r2SCAN gives PdSnF6 (P-31c, trigonal) (at 300 K) a phonon thermal conductivity (κph) of 4.2 W/m-K, a lattice contribution to thermal conductivity in the isotopically pure limit of 4.2 W/m-K, a phonon thermal conductivity κph in grains of size 100 nm of 3.1 W/m-K, a thermal diffusivity due to phonons of 1.6 mm²/s, an isochoric volumetric heat capacity of 2.54 MJ/(m³ K) and a Cv-weighted anharmonic phonon linewidth as % of frequency of 2.9.
r2SCAN+U gives MnSi(BO3)2 (R-3, rhombohedral) (at 600 K) a phonon thermal conductivity (κph) of 7.3 W/m-K, a lattice contribution to thermal conductivity in the isotopically pure limit of 7.4 W/m-K, a phonon thermal conductivity κph in grains of size 100 nm of 6.0 W/m-K, a thermal diffusivity due to phonons of 1.9 mm²/s, an isochoric volumetric heat capacity of 3.94 MJ/(m³ K) and a Cv-weighted anharmonic phonon linewidth as % of frequency of 2.2.
r2SCAN+rVV10 predicts that AgAlSnSe4 (I-4, tetragonal) (at 300 K) has a lattice thermal conductivity (κl) along [100] of 1.9 W/m-K, a lattice thermal conductivity along the b axis of 1.9 W/m-K and a lattice thermal conductivity κl in the c direction of 2.1 W/m-K.
r2SCAN gives CeZnPO (R-3m, rhombohedral) (at 300 K) a lattice thermal conductivity (κl) along [100] of 8.6 W/m-K, a lattice thermal conductivity along the b axis of 8.6 W/m-K and a lattice thermal conductivity κl in the c direction of 5.4 W/m-K.
r2SCAN gives RhAsS (Pca2_1, orthorhombic) (at 300 K) a phonon thermal conductivity (κph) of 28 W/m-K, a lattice contribution to thermal conductivity in the isotopically pure limit of 28 W/m-K, a phonon thermal conductivity κph in grains of size 100 nm of 13 W/m-K, a thermal diffusivity due to phonons of 13 mm²/s, an isochoric volumetric heat capacity of 2.23 MJ/(m³ K) and a Cv-weighted anharmonic phonon linewidth as % of frequency of 0.25.
r2SCAN+rVV10 predicts that BiGaAlSe4 (P4/nnc) (at 300 K) has a phonon thermal conductivity (κph) of 3.1 W/m-K, a lattice contribution to thermal conductivity in the isotopically pure limit of 3.2 W/m-K, a phonon thermal conductivity κph in grains of size 100 nm of 1.8 W/m-K, a thermal diffusivity due to phonons of 2.2 mm²/s, an isochoric volumetric heat capacity of 1.44 MJ/(m³ K) and a Cv-weighted anharmonic phonon linewidth as % of frequency of 1.1.
r2SCAN+U predicts that ZnMn(CO3)2 (R-3) (at 600 K) has a phonon thermal conductivity (κph) of 2.9 W/m-K, a lattice contribution to thermal conductivity in the isotopically pure limit of 2.9 W/m-K, a phonon thermal conductivity κph in grains of size 100 nm of 2.6 W/m-K, a thermal diffusivity due to phonons of 0.83 mm²/s, an isochoric volumetric heat capacity of 3.49 MJ/(m³ K) and a Cv-weighted anharmonic phonon linewidth as % of frequency of 4.3.
r2SCAN+U predicts that CaCrP2O7 (P-1, triclinic) (at 300 K) has a lattice thermal conductivity (κl) along [100] of 3.4 W/m-K, a lattice thermal conductivity along the b axis of 4.8 W/m-K and a lattice thermal conductivity κl in the c direction of 2.8 W/m-K.